Within optB88-vdW//rev-vdW-DF2, the reaction Ru(Me-amd)(CO)* → Ru(CO)* + Me-amd* on Ru(0001) precovered with 9.8 O per nm² (1.02 nm² cell, Me-amd: N,N'-dimethylacetamidinate) (remark: this method puts whole depositions too far uphill) is found to have a reaction energy for separately adsorbed reactants and products of 0.16 eV.